Computed values

HSE run on Ru₂Mo₅MnC₄N₄ (P3m1, trigonal), short dopant–dopant distance finished: DOS within ~0.4 eV of E_F = 0.367 states/eV per atom
r²SCAN+D3(BJ) run on ordered W₀.₅Mo₀.₅Te₂ (Pmn2₁, orthorhombic) finished: DOS within ~0.4 eV of E_F = 0.253 states/eV per atom
LDA run on In₅AgY (P4/mmm, tetragonal), Al-for-In substitution (Al(In)) (12-fold site), 10% Al-doped finished: DOS within ~0.4 eV of E_F = 0.417 states/eV per atom
rev-vdW-DF2 run on SnTi₂TaSe₈ (P3m1, trigonal) finished: DOS within ~0.4 eV of E_F = 0.376 states/eV per atom
GGA-PBEsol run on Ga₄Co₃Mn (P4/mmm, tetragonal) finished: DOS within ~0.4 eV of E_F = 0.535 states/eV per atom, spin polarization P close to the Fermi level = -4.72 %, max. atomic spin moment m_s = 2.368 μ_B
HISS run on Pt₃Ni₂Pd₄ (Fmm2, orthorhombic) finished: DOS within ~0.4 eV of E_F = 0.352 states/eV per atom, spin polarization P close to the Fermi level = -34.12 %, max. atomic spin moment m_s = 1.482 μ_B
LDA run on AgPd₂Ca₃ (P4/mmm, tetragonal), neutral Ag vacancy defect (v(Ag)), 24-atom simulation cell finished: DOS within ~0.4 eV of E_F = 0.415 states/eV per atom
LDA run on gupeiite (triiron silicide), Pb-for-Fe substitution (Pb(Fe)) (next to 4 Fe and 4 Si), sublattice concentration 1/24 finished: DOS within ~0.4 eV of E_F = 0.978 states/eV per atom, spin polarization P close to the Fermi level = 1.19 %, net spin magnetic moment per cell = 37.46 μ_B, max. atomic spin moment m_s = 2.478 μ_B
r²SCAN run on InPt₄Y₂Ge₃ (C222, orthorhombic), Si-for-Ge substitution (Si(Ge)) (8-fold site), sublattice concentration 1/9 finished: DOS within ~0.4 eV of E_F = 0.501 states/eV per atom
HISS run on Mo2Ir3Rh3 (P-6m2), neutral Mo vacancy (site 2 of 2), 24-atom cell finished: DOS within ~0.4 eV of E_F = 0.440 states/eV per atom
r²SCAN run on L12 Pt₃Cr (Pm3̄m, cubic), Pd-for-Cr substitution (Pd(Cr)), 12.5% Pd-doped finished: DOS within ~0.4 eV of E_F = 1.151 states/eV per atom, spin polarization P close to the Fermi level = 39.95 %, net spin magnetic moment per cell = 20.26 μ_B, max. atomic spin moment m_s = 3.200 μ_B
r²SCAN run on BaAu3Si (R3), neutral Si vacancy, 35-atom cell finished: DOS within ~0.4 eV of E_F = 0.299 states/eV per atom
v2-sregTM run on ordered Hf₀.₃₇₅Zr₀.₃₇₅Ti₀.₂₅N (Cm, monoclinic), neutral N vacancy defect (v(N)) (next to 2 Ti and 4 Zr), 48-atom simulation cell finished: DOS within ~0.4 eV of E_F = 0.377 states/eV per atom
HSE run on Zr₆BI₁₂ (R3̄, rhombohedral), Nb-for-Zr substitution (Nb(Zr)), sublattice concentration 1/12 (remark: doubtful: the average over energy may be far from the value at the Fermi level itself, and can even change the other way) finished: DOS within ~0.4 eV of E_F = 0.135 states/eV per atom
HSE run on L12 Ir₃Hf finished: DOS within ~0.4 eV of E_F = 0.517 states/eV per atom
GGA-PBEsol run on CoTa₃ (Pm3̄n, cubic), Ni-for-Co substitution (Ni(Co)), sublattice concentration 1/8 finished: DOS within ~0.4 eV of E_F = 0.799 states/eV per atom
GGA-PBEsol run on In₂RhIr (P4/mmm, tetragonal), neutral Rh vacancy defect (v(Rh)), 32-atom simulation cell finished: DOS within ~0.4 eV of E_F = 0.412 states/eV per atom
vdW-DF-C09 run on AlMoV₄ (P4/mmm, tetragonal) finished: DOS within ~0.4 eV of E_F = 0.977 states/eV per atom
SOGGA11 run on Zn₂Cu₅CdAu₈ (P1̄, triclinic), dopant pair: middle finished: DOS within ~0.4 eV of E_F = 0.307 states/eV per atom
HISS run on YAl6 (P4/nbm), Zr substituting for Y, 1 in 4 finished: DOS within ~0.4 eV of E_F = 0.233 states/eV per atom
OFR2 run on ordered TaW₀.₅Mo₀.₅P₂ (P6̄m2, hexagonal), Zr-for-Ta substitution (Zr(Ta)), sublattice concentration 1/8 finished: DOS within ~0.4 eV of E_F = 0.409 states/eV per atom
r²SCAN run on InAuHf (P6̄m2, hexagonal), Ni-for-Au substitution (Ni(Au)), sublattice concentration 1/12 (remark: doubtful: the cells may differ in a second way, such as a distortion that only some of them made, so their differences needn't come from the stated change) finished: DOS within ~0.4 eV of E_F = 0.470 states/eV per atom
LDA run on Fe3Ga2Ge4 (Cmcm) finished: DOS within ~0.4 eV of E_F = 0.610 states/eV per atom, spin polarization P close to the Fermi level = -2.62 %
HISS run on Ru₂B₃ (P6₃/mmc, hexagonal), F-for-B substitution (F(B)) (6-fold site), sublattice concentration 1/24 finished: DOS within ~0.4 eV of E_F = 0.222 states/eV per atom